First-principles data

Formula  Space group  Case  Functional  Remark  Result
Y7Co2Te2 (yttrium cobalt telluride)  Imm2, #44  S incorporated on the Te sublattice (S_Te) (8-fold site), 1 in every 6 substituted  DFT-HSE06  -  substitution energy E_sub -0.5 eV
TiNi7 intermetallic  Fm-3m, #225  Hf incorporated on the Ti sublattice (Hf_Ti), 1 in every 4 substituted  PBEsol+DMFT  -  largest long-lived d-shell local moment in the paramagnetic state 0.268 Bohr magnetons; maximum short-time (τ = 0) d-shell moment 1.620 Bohr magnetons
PbMn2I6 (lead manganese iodide)  C2/m, #12  2D sheet, 2 monolayers  HSE12s  -  net spin moment 1.1 Bohr magnetons per atom
InGa4P4As  R3m  (11-20) surface, 3.9 Å film  DFT-HSE06  -  IP 6.0 eV
Y3Al2 intermetallic  P4/mbm, #127  neutral Y vacancy (V_Y) (4-fold site), Al-rich case, periodic cell with 30 atoms  vdW-DF2  doubtful: it includes the strain energy of another functional's geometry  energy of formation 1.1 eV
tantalum arsenide  I41md, #109  W incorporated on the Ta sublattice (W_Ta), 1 in every 18 substituted  DFT-PBEsol  -  substitution energy E_sub 1.3 eV
BeGePAs  I212121  neutral P vacancy, 64-atom cell  r2SCAN+D3(BJ)-ATM  -  calculated maximum bandgap in the neighbourhood of the Fermi energy 0.284 eV; calculated energy separation between the highest filled and lowest empty states 0.174 eV
TaRh5Ga4 intermetallic  P4/mmm, #123  -  r2SCAN+SOC  -  D(E) averaged from about 0.4 eV below to about 0.4 eV above EF 0.350 states/eV per atom
Sn2GeSi  I-42d, #122  neutral antisite Ge on the Sn sublattice (Ge_Sn), 32-atom cell, μi = μi(pure element)  DFT-r2SCAN  -  energy of formation 0.1 eV
TbAg2Si2 (terbium silver silicide)  I4/mmm, #139  -  PBEsol+SOC  -  calculated band gap Eg 0.0 eV
Ca2RuZn6 intermetallic  P-3m1, #164  (0001) surface, t_film = 17.4 Å  DFT-r2SCAN  -  work function 3.8 eV
Sr2PbGe2 (strontium lead germanide)  Cmmm, #65  (100) surface, t_film = 6.0 Å  DFT-HSE06  -  work function 3.4 eV
LaTi2Ir2  I4/mmm  neutral Ir vacancy, 25-atom cell  BEEF-vdW  -  D(E) averaged from about 0.4 eV below to about 0.4 eV above EF 1.010 states/eV per atom
AuCuNi3Sn2 intermetallic  Cm, #8  (010) surface, t_film = 7.8 Å  DFT-HSE06  -  D(E) averaged from about 0.2 eV below to about 0.2 eV above EF 0.346 states/eV per atom
ScTlGeBr6  P312, #149  (11-20) surface, t_film = 10.5 Å  HISS+SOC  -  calculated band gap Eg 4.0 eV
YZr11  P6/mmm  neutral Zr vacancy (next to 11 Zr), 36-atom cell  DFT-r2SCAN  -  D(E) averaged from about 0.4 eV below to about 0.4 eV above EF 1.168 states/eV per atom
YFeRuAsP  C2, #5  -  DFT-HSE06  -  D(E) averaged from about 0.4 eV below to about 0.4 eV above EF 0.268 states/eV per atom; E_mix (ref. YRu2AsP and YFe2AsP, both I4mm) 30.41 meV per atom
In2TeS  Cm  -  PET-OMAD-S+D3(BJ) (machine-learned potential)  -  cell volume per atom 29 Å^3/atom
ScCo2ZnGe2 (scandium cobalt zinc germanide)  P-3m1, #164  Mg incorporated on the Zn sublattice (Mg_Zn), 1 in every 6 substituted  DFT-r2SCAN  -  D(E) averaged from about 0.4 eV below to about 0.4 eV above EF 0.618 states/eV per atom
Sr4RhAg intermetallic  C2/c, #15  -  optB88-vdW  -  D(E) averaged from about 0.4 eV below to about 0.4 eV above EF 0.579 states/eV per atom
Pt7Ni intermetallic  Fm-3m, #225  -  DFT-PBEsol  -  D(E) averaged from about 0.4 eV below to about 0.4 eV above EF 1.438 states/eV per atom; spin polarization ratio near the Fermi energy -22.40 %; largest local magnetic moment (spin contribution) 0.919 Bohr magnetons
Nb3Cr3C (niobium chromium carbide)  Fd-3m, #227  W incorporated on the Nb sublattice (W_Nb), 1 in every 12 substituted  DFT-r2SCAN  -  a 11.47 Å; average distance from the impurity site to the 2 nearest atoms 2.126 Å; change in average atomic volume -0.750 %
Mg3Sc2Ru intermetallic  P4/mmm, #123  Cd incorporated on the Mg sublattice (Cd_Mg) (next to 12 Mg), 1 in every 27 substituted  DFT-HSE06  -  D(E) averaged from about 0.4 eV below to about 0.4 eV above EF 0.342 states/eV per atom
RuCoNiAl intermetallic  I-4m2, #119  (100) surface, t_film = 5.4 Å  DFT-r2SCAN  -  net spin moment 0.9 Bohr magnetons per atom